Simulation summary

## Si at the coherent interface of Cu(111) with two sheets of h-BN, one solute atom per 0.66 nm², matched at 1:1 surface cells, rotated by 0°, BN strained by 0.7% and 0.7%
r2SCAN+rVV10 results
remark: not checked against measurements; an idealized interface, with no sites tried inside the BN
segregation energy from a substitutional site in bulk Cu (negative if bound) (most stable site): -0.41 eV

## surface reaction Si3H8_ad → SiH3SiH2SiH2_ad + H_ad on Si-terminated MoSi2(112) (tetragonal phase) in the presence of 6.5 coadsorbed Br per nm², A = 1.24 nm²
r2SCAN+rVV10//rev-vdW-DF2 results
remark: the same calculation in rev-vdW-DF2 missed its lab check on clean surfaces' barriers; the layer has a lower arrangement that the search missed; the surface itself rearranges; the layer rearranges into a higher form than its reference, and a lower one may exist; it binds differently on the clean surface
energy of the transition state less that on the clean surface, both relative to the gas: 0.82 eV

## non-crystalline Al2O3 layer over a non-crystalline InGa3Zn2O8 underlayer, O atom (bonded to 3 Al at 1.80 to 2.01 Å; 5.1 Å from the defect's centre; 3.2 Å into the amorphous Al2O3 from the interface) at an O vacancy (charge +2; 1.2 Å into the amorphous Al2O3 from the interface) in a stack
HSE06 ΔSCF results
remark: atoms' shifts narrowly missed their lab check; one small model of the interface; includes a wider rearrangement of the stack; atoms move off their sites
core-level O 1s binding-energy shift (relative to the mean line inside the amorphous Al2O3 without the defect): 0.46 eV

## GaN, arsenic dopant on a nitrogen site next to a phosphorus dopant on a nitrogen site, charge +1, spin 1/2, about C1 symmetry, nucleus: Ga with 3 N at 1.92 to 1.93 Å and 1 As at 2.29 Å, 2.29 Å from the atom with the most spin, the lower in isotropic coupling's size of 2 such
r2SCAN on HSE06 geometries results
remark: the isotropic part lacks core polarization; in a test radical the isotropic part was over 25% off the all-electron value
isotropic ⁶⁹Ga hyperfine coupling a: -28.8 MHz
axial ⁶⁹Ga hyperfine coupling b (A∥ = a + 2b): -1.57 MHz

## cubic Y2O3 (space group Ia-3), N on O's site next to Si on Y's site, charge -1, spin 1/2, on the Y site with 6 O at a mean 2.28 Å, about C1 symmetry, nucleus: N with 1 Si at 1.74 Å and 3 Y at 2.41 to 2.47 Å, part of the defect, 4.38 Å from the atom with the most spin
PBEsol on HSE06 geometries results
remark: this charge is never the stable one
isotropic ¹⁴N hyperfine coupling a: 1.86 MHz
axial ¹⁴N hyperfine coupling b (A∥ = a + 2b): 0.07 MHz
quadrupole coupling eQVzz/h of ¹⁴N: 1.19 MHz
net spin on the atom (in its Voronoi cell): 0.002 electrons

## IrSi (space group Pnma, No. 62), vacancy-mediated tungsten diffusion, replacing iridium, paired with an iridium vacancy, b the shortest and c the longest axis
PBEsol on r2SCAN geometries results
magnetic moment of W (at the transition state): 0.22 μB

## wurtzite GaN with Be on 4.17% of the cation sites and Si on 4.17% of the cation sites, stress-free, one quasi-random Ga44Be2Si2N48 cell
HSE06 results
remark: not checked against measurements
lattice constant a: 3.160 Å
lattice constant c: 5.138 Å

## glassy SiO_x at x = 1.75 (Si40O70 structural model), reaction Si-O + HBr → Si-Br + H-O of one molecule with one Si-O bond, one reaction site chosen for its low-lying saddle point, scissile bond 1.63 Å, target Si with a first shell of 3 O and 1 Si, leaving O shared by 2 Si at an angle of 129°
PBE0-D3(BJ) on r2SCAN+rVV10 geometries results
remark: the glass is a bond-switching model; the highest of 2 saddles
calculated gap of the cell at Γ (at the transition state): 6.49 eV

## Au_4/(2×1)-O/Mo(110) (θ_O = 0.5 ML, O at 3-fold hollow sites), most stable 3D or vertical isomer
r2SCAN+rVV10 results
shortest Au-Au distance within the cluster: 2.63 Å
shortest distance to a surface Mo atom: 2.71 Å
net Bader charge on the cluster: -0.98 e
net Hirshfeld spin moment on the cluster: 0.0 μB
adhesion energy against the free cluster frozen in this shape (positive if bound): 7.16 eV

## Co (space group Fm-3m, No. 225), foreign Al atom on the (111) crystal face, unreconstructed (332) vicinal face, close-packed B ledges with triangular microfacets, 11.3 Å terraces, Al(ad) in an hcp hollow on the terrace, one per 7.3 Å of ledge
PBEsol results
remark: not checked against measurements; on a coarse k-mesh
energy above its best site as an adatom on the terrace: 0.00 eV

## reaction Si3H8* + Cl* → SiH3SiH2SiH2* + HCl* on Ru/Si-terminated CsCl-type RuSi(110) precovered with 7.2 Cl per nm², A = 0.97 nm²
r2SCAN+rVV10//rev-vdW-DF2 results
remark: the same calculation in rev-vdW-DF2 missed its lab check on clean surfaces' barriers; an adsorbed state may be short-lived; the surface itself rearranges; the layer rearranges into a higher form than its reference, and a lower one may exist; the barrier may be too high, as the path starts above the reactants' lowest state; the barrier may be too low, as DFT didn't follow the whole path
reverse activation barrier from the separately adsorbed products: 1.65 eV

## stack of 6 WS2 monolayers in AbA BcB CaC BcB CaC BcB order, atomic planes listed from the bottom, A/B/C for anions and a/b/c for cations
LDA results
remark: not checked against measurements
lattice constant (fixed at the lone layer's): 3.131 Å
electrostatic potential step (vacuum above minus below): -79.1 mV
out-of-plane 2D polarization (positive upward): -0.700 pC/m